DFT results

| Compound | Space group | System | Method | Remark | Result |
|---|---|---|---|---|---|
| monoclinic HfO$_{2}$(-111) with hydroxyl coverages of 2.3 OH/nm² (terminal) and 2.3 OH/nm² (bridging) | - | reaction O-H* + Si(nPr)(OMe)3 → O-Si(nPr)(OMe)2* + MeOH (first ligand exchange), surface supercell of 1.31 nm² | r2SCAN+rVV10 | - | zero-point vibrational contribution to the activation energy out of the adsorbed precursor state -0.12 eV; ΔZPE of the transition state relative to the separated reactants -0.07 eV; ΔZPE_ads before reaction 0.06 eV; ΔE$_{ZPE}$ of the overall reaction, from separated reactants to separated products -0.01 eV |
| α-cristobalite SiO$_{2}$(101) surface with 4.9 single silanols/nm² | - | etch step (*O)GeF3 + H2O(g) → *OH + GeF3(OH)(g) (H2O breaking the last Ge-O back bond; once the site has reacted with 2 HF; Ge in place of the reacting Si atom; the site also has a dative bond to *OH), in-plane cell area of 1.63 nm² | transition-state theory on HSE06-D3(BJ)//r2SCAN+rVV10 with a CCSD(T) cluster correction | r2SCAN+rVV10 missed its lab check on barriers; the products lie above the transition state | log10 reaction rate (s⁻¹ per free site, from gas, 1 Torr, 25 °C) -6.1; log10 reaction rate (s⁻¹ per free site, from gas, 1 Torr, 250 °C) -3.0; log10 reaction rate (s⁻¹ per free site, from gas, 1 Torr, 600 °C) -1.2; common logarithm of the rate coefficient in s⁻¹ for crossing the barrier from the adsorbed state at 25 °C -5.3; common logarithm of the rate coefficient in s⁻¹ for crossing the barrier from the adsorbed state at 250 °C 2.6; common logarithm of the rate coefficient in s⁻¹ for crossing the barrier from the adsorbed state at 600 °C 6.8 |
| Ga | #63 | monocrystalline, zero surface specularity, mean over crystallographic orientations | r2SCAN + a Boltzmann size-effect model | not checked against measurements; the lattice has imaginary phonons at 295 K in one or more functionals | resistivity of a 5 nm wide square wire at 295 K 25.5 μΩ cm; resistivity of a 10 nm wide square wire at 295 K 17.6 μΩ cm; resistivity of a 20 nm wide square wire at 295 K 13.6 μΩ cm; resistivity of a 50 nm wide square wire at 295 K 11.4 μΩ cm |
| H2Se adsorbed on bare Si(100), with buckled dimers (p(2×2)) | - | coverage 0.85 per nm², reacted: split into SeH (on Si) and H (on Si), 1 Se-H bond opened | RPBE-D3//r2SCAN+rVV10 | the same calculation in r2SCAN+rVV10 missed its lab check | adsorption energy with surface reaction, referenced to the gas-phase molecule (exothermic negative) -2.20 eV |
| amorphous InGaZnO4 (cooled at 3 K/ps) | - | O atom (bonded to 2 Ga and 1 Zn; 2.70 Å from the defect) at interstitial H (charge -1; as H on metal; nearest metals Ga at 1.6 Å, Zn at 2.0 Å, Zn at 2.4 Å, Ga at 3.1 Å and Zn at 3.1 Å) | LAK on r2SCAN geometries | such values missed their lab check; a learned potential made the glass; usually not the lowest form at this charge | NQCC C_Q for ¹⁷O 4.57 MHz |
| first transition state in the aqueous cleavage of the Si-Si bond of Si(SiH3)(PH2)(OH)-SiH3 (a cluster model of silicon with phosphorus) by water | - | 3 further explicit waters, in pure water, associative path; at this point: Si-O forms and 2 H transfers | ωB97M-V/SMD//B3LYP-D4 | - | Si-Si Wiberg bond order (bond to the leaving group) 0.93; IAO atomic charge at the Si centre 0.89 e; leaving Si atom charge (IAO) 0.32 e; Wiberg bond order (WBO) of the forming silicon–oxygen bond 0.55 |
| PtAl$_{2}$ | #225 | cleavage along the (100) plane, fluorite, interlayer spacing at the cut 1.47 Å, complementary Pt and Al terminations | r²SCAN | - | rigid decohesion energy at an opening of 1.05 Å 1.911 J/m²; rigid decohesion energy at an opening of 1.4 Å 2.549 J/m²; rigid decohesion energy at an opening of 1.9 Å 3.175 J/m²; rigid decohesion energy at an opening of 2.6 Å 3.631 J/m²; rigid decohesion energy at an opening of 3.6 Å 3.861 J/m²; ideal work of separation (rigid, fully separated) 3.930 J/m² |
| amorphous TiO$_{2}$ surface bearing 4.1 OH groups per nm² | - | reaction O-H* + Mo(cht)(CO)3 → O-Mo(CO)3(cht·H)* (Mo(cht)(CO)3 = tricarbonyl(cycloheptatriene)molybdenum), supercell area of 1.46 nm² | r2SCAN+rVV10 | not checked against measurements; one patch of a glass that a learned potential made | ΔE$_{r}$ for forming the adsorbed products from the non-interacting reactants -1.00 eV |
| corundum (Al$_{2}$O$_{3}$) | - | Hf at the Al position (Hf$_{\mathrm{Al}}$), M$_{tot}$ = 1 μ_B at q = 0, M$_{tot}$ = 0 μ_B at q = -1 | r²SCAN | one vibration describes it poorly; from an extrapolated curve; such barriers missed their lab check, and real ones can be far lower | Marcus barrier for electron capture in charge state 0 0.32 eV |
| C | Fd-3m | interstitial O, neutral, 1e20 defects/cm³ | PBEsol (partly with r2SCAN force constants) + T-matrix and Boltzmann transport | the same calculation in r2SCAN missed its lab check; from a small supercell, whose images affect the defect strongly | mean defect-induced phonon scattering rate at 4 THz 140 ns⁻¹; mean defect-induced phonon scattering rate at 6 THz 1.0 ns⁻¹; mean defect-induced phonon scattering rate at 8 THz 2.7 ns⁻¹; mean defect-induced phonon scattering rate at 12 THz 47 ns⁻¹; mean defect-induced phonon scattering rate at 16 THz 74 ns⁻¹; mean defect-induced phonon scattering rate at 24 THz 81 ns⁻¹ |
| antipolar Pbca ZrO$_{2}$ (001) slab in vacuum (6 cation layers) | - | indexing cell: 10.1 × 5.3 × 5.1 Å, adsorbates: none | one-shot HSE06 on r2SCAN+rVV10 orbitals and geometries | this method missed its lab check; the k-mesh can miss a band edge | ionisation energy from the bulk band edge (mean of both faces) 7.96 eV |
| SiClI2 adsorbed on Si-terminated tetragonal MoSi2(112) | - | - | rev-vdW-DF2 | - | net atoms-in-molecules (AIM) charge of the adsorbate -0.37 e; work-function difference between the surface with and without the adsorbate, one adsorbate per 1.24 nm² -0.07 eV; maximum harmonic vibrational wavenumber of the adsorbate 470 cm⁻¹ |
| interstitial H in amorphous Ga-Zn oxide (Ga:Zn = 1:1) | - | charge -1, as a hydroxyl whose O is bonded to Zn at 1.99 Å, Zn at 2.01 Å, Zn at 2.18 Å, with the next O 1.64 Å from H | r²SCAN | a learned potential made the glass; this method's wavenumbers just missed their lab check | harmonic O–H stretch wavenumber 3158 cm⁻¹; d(O–H) 0.992 Å; net atomic charge of H from Bader analysis 0.61 e |
| amorphous In-Ga-Zn-O (In:Ga:Zn = 2:2:1) | - | O atom (bonded to 2 In and 1 Ga; to 1 In and 2 Ga without the defect; 1.82 Å from the defect) at interstitial H (charge -1; as a hydroxyl; nearest metals Zn at 2.6 Å, In at 2.7 Å, In at 2.8 Å, In at 3.0 Å and Ga at 3.2 Å) | r²SCAN | not checked against measurements; a learned potential made the glass; metals trap two of the electrons, and in HSE06 such forms are almost never as stable as charge +1; includes a lasting rearrangement of the glass; without the cell's charged background, about 0.2 eV higher per unit of positive charge; with the core hole its sign may differ | initial-state oxygen 1s core-electron binding energy minus its mean value in the film without defects -0.66 eV; initial-state O 1s core-level shift (CLS) from the same atom's binding energy in the pristine structure -0.52 eV |
| interstitial H near Si$_{3}$N$_{4}$-covered polar faces of Al$_{0.25}$Ga$_{0.75}$N | - | 1.4 Å into the amorphous Si3N4 from interface 1, the metal face, (0001), of Al0.25Ga0.75N against Si3N4, bonded to 1 N at charge +1, bonded to 1 Si at charge -1 | TASK | one site in one model; shallow levels aren't counted; the defect moves or rebonds away from this site | most stable defect charge state with the Fermi energy at the valence-band maximum of Al$_{0.25}$Ga$_{0.75}$N 1 e; lowest-energy charge state with the Fermi level at the Al$_{0.25}$Ga$_{0.75}$N CBM -1 e |
| beryllium–technetium neutral-atom pair in isolation | - | lowest-energy state found, with respect to the isolated atoms | scalar-relativistic MP2 | not checked against measurements | interatomic potential energy U(r) at r = 0.1 Å 11639.7 eV; interatomic potential energy U(r) at r = 0.125 Å 8010.6 eV; interatomic potential energy U(r) at r = 0.15 Å 5790.1 eV; interatomic potential energy U(r) at r = 0.2 Å 3389.1 eV; interatomic potential energy U(r) at r = 0.25 Å 2202.1 eV; interatomic potential energy U(r) at r = 0.3 Å 1492.6 eV |
| the gas-phase reaction CHCCHCO → CHCCH + CO | - | - | a collision-limit estimate on PBE0-D3(BJ) with Lindemann falloff | not checked against measurements; the products need a change of spin | log10 of the upper-bound rate coefficient in s⁻¹ (300 °C, 100 Pa N$_{2}$ buffer gas) -5.8 |
| amorphous In-Ga-Zn-O (In:Ga:Zn = 2:1:1) | - | O atom (neighbours Ga at 1.84 Å (which has 4 O), Zn at 1.94 Å (4 O), In at 2.03 Å (6 O)), sample 3, generated by quenching, no defect introduced, smeared by 1 eV, energy axis anchored to the peak position measured for ZnO | r2SCAN with half a core hole | such values missed their lab check; a learned potential made the glass | oxygen K-edge XAS onset (0.25 Mb cross-section threshold) 532.08 eV; intensity-weighted mean energy of the O K-edge absorption (528–548 eV) 539.12 eV; E$_{peak}$ of the O K-edge absorption (single peak) 538.7 eV |
| amorphous Ga-Zn-O with Ga:Zn = 1:2 | - | O atom (bonded to 4 Zn; 3.90 Å from the defect) at interstitial H (charge +1; as a hydroxyl; nearest metals Ga at 2.4 Å, Zn at 2.5 Å, Zn at 2.5 Å, Zn at 2.6 Å and Zn at 2.8 Å) | r²SCAN | not checked against measurements; a learned potential made the glass; includes a lasting rearrangement of the glass; without the cell's charged background, about 0.2 eV higher per unit of positive charge; with the core hole its sign may differ | initial-state oxygen 1s core-electron binding energy minus its mean value in the film without defects 0.13 eV; initial-state O 1s core-level shift (CLS) from the same atom's binding energy in the pristine structure 0.04 eV |
| dissociative attachment of a free electron to ReH$_{3}$ (gas phase, products ReH$_{2}$⁻ and H) | - | - | ωB97M-V//ωB97X-D3(BJ) | not checked against measurements; a ground state's spin is unsure | thermochemical onset at 0 K 1.11 eV |
| GaN(10-10) clean surface | - | reaction SiH4(g) → SiH3* + H* (dissociative adsorption; SiH3 goes to the N atom and H to the Ga atom) at two bonded surface atoms (bare Ga and bare N), surface supercell of 1.32 nm² | r2SCAN+rVV10 | - | zero-point vibrational contribution to the activation energy out of the adsorbed precursor state 0.01 eV; ΔZPE of the transition state relative to the separated reactants 0.06 eV; ΔZPE_ads before reaction 0.05 eV; zero-point energy correction to the reaction energy from the separated reactants to the product 0.07 eV |
| gas-phase dissociative ionization e⁻ + MeSH → CH3 + SH⁺ + 2 e⁻ | - | parent molecule: methanethiol | ωB97M-V//ωB97X-D3(BJ) | not checked against measurements | thermochemical onset at 0 K 13.55 eV |
| fluorine substituting for oxygen in amorphous indium gallium zinc oxide (In:Ga:Zn = 1:1:4) | - | O site, original bond lengths 1.82 Å (Ga), 1.90 Å (Zn), 1.94 Å (Zn) | DD-PBE0 | a learned potential made the glass; not checked against measurements; one site in one model | O-vacancy filling reaction energy vs. ½F$_{2}$ (q$_{empty}$ = 0, q$_{filled}$ = +1, E$_{F}$ at CBM, favorable below zero) -3.73 eV; O-vacancy filling reaction energy vs. ½F$_{2}$ (q$_{empty}$ = +2, q$_{filled}$ = +1, E$_{F}$ at CBM, favorable below zero) -5.10 eV |
| Al(CH$_{2}$CHCH$_{2}$)Cl$_{2}$(ads) on CoAl(110) with Al/Co termination | - | - | RPBE//rev-vdW-DF2 | the same calculation in rev-vdW-DF2 missed its lab check on binding energies; some starts fell apart, so it may be short-lived | harmonic ΔG$_{ads}$ at 200 °C, 10 Pa -0.02 eV; harmonic ΔG$_{ads}$ at 300 °C, 10 Pa 0.28 eV; harmonic ΔG$_{ads}$ at 400 °C, 10 Pa 0.58 eV |
| Al$_{0.67}$Sc$_{0.33}$N (wurtzite), Zn content 2.08% and Ti content 2.08% of cation sites | - | zero external stress, random alloy modelled by one Al$_{30}$Sc$_{16}$TiZnN$_{48}$ SQS | HSE06 | not checked against measurements | lattice constant a 3.272 Å; unit-cell dimension along the c axis 4.991 Å |
| clean ruthenium (0001) surface | - | reaction Ru(EtCp)2 → C14H17Ru* + H* (by C-H scission; Ru(EtCp)2 = bis(ethylcyclopentadienyl)ruthenium) at a full inhibitor layer of ethanethiol (bound by EtSH → C2H5S* + ½ H2; 6.3 per nm²), 1.57 nm² slab cell, gas phase at 10 Pa | transition-state theory on r2SCAN+rVV10 | not checked against measurements; a higher saddle may lie on the way; an unconfirmed saddle; with estimated vibrations | activation energy of the reaction from the adsorbed state, from the local Arrhenius slope at 250 °C 2.58 eV; log10 A (s⁻¹), reaction from the adsorbed state, 250 °C 12.8; log10[k(250 °C)/s⁻¹] for the adsorbed precursor state reacting -12.0; log10 of the reverse rate constant in s⁻¹ at 250 °C 9.0; log10 of the reaction probability at 250 °C -24.5 |
| gas-phase reaction BCl2(NSi2H6) → BCl2 + NSi2H6 | - | NSi2H6: disilylamido | a collision-limit estimate on r2SCAN-D4//PBE0-D3(BJ) | not checked against measurements | upper bound on log10(k∞/s⁻¹) at 200 °C -37.6; upper bound on log10(k∞/s⁻¹) at 300 °C -27.5; upper bound on log10(k∞/s⁻¹) at 400 °C -20.5 |
| bare TaC(100) | - | surface C atom (bonded to 5 Ta; level with the surface's top heavy atom; one of 13 alike) | r2SCAN on r2SCAN+rVV10 geometries | - | atoms-in-molecules (AIM) charge on C in the ground state -1.81 e; QTAIM charge of C in the presence of the core hole, including the hole's charge -1.79 e |
| β-Si$_{3}$N$_{4}$ | - | O–H complex (O$_{\mathrm{i}}$–H$_{\mathrm{i}}$), charge 0, spin 1/2, about C1 symmetry, nucleus: Si with 4 N at 1.71 to 1.75 Å, 2.94 Å from the atom with the most spin | PBEsol on HSE06 geometries | this charge is never the stable one; the isotropic part lacks core polarization | ²⁹Si isotropic hf coupling (A$_{xx}$ + A$_{yy}$ + A$_{zz}$)/3 7.78 MHz; ²⁹Si anisotropic hyperfine parameter b (with A∥ = a + 2b) -0.81 MHz |
| reaction cyclo[CH(SiI3)CHCHCHCH]* → cyclo[CH(SiI2)CHCHCHCH]* + I* on Si-terminated TiSi(210) (axes b < c < a) | - | - | rev-vdW-DF2 | this method missed its lab check; the saddle is mainly another motion than the bond's breaking | activation energy from the adsorbed reactant 0.10 eV; E$_{a}$,app (from the gas-phase reactant) -2.10 eV |
| PH$_{3}$(ads) → PH$_{2}$(ads) + H(ads) on NiSi(010) (Ni/Si termination, b < a < c) | - | - | harmonic transition-state theory on rev-vdW-DF2 | this method missed its lab check on barriers | base-10 logarithm of the forward reaction rate constant in s⁻¹ at 200 °C 8.0; base-10 logarithm of the forward reaction rate constant in s⁻¹ at 300 °C 8.7; base-10 logarithm of the forward reaction rate constant in s⁻¹ at 400 °C 9.2; log10 k$_{b}$ (s⁻¹ per site, unit coverages) at 300 °C 3.2; log10 of the reactive sticking coefficient at 300 °C 0.0 |
| SiH$_{3}$OC(CH$_{3}$)(CHC(CH$_{3}$)(O)) surface species on Rh(211) | - | - | optB88-vdW//rev-vdW-DF2 | the same calculation in rev-vdW-DF2 missed its lab check on binding energies; a lower, chelated state may have been missed | harmonic ΔG$_{ads}$ at 200 °C, 10 Pa -1.00 eV; harmonic ΔG$_{ads}$ at 300 °C, 10 Pa -0.71 eV; harmonic ΔG$_{ads}$ at 400 °C, 10 Pa -0.41 eV |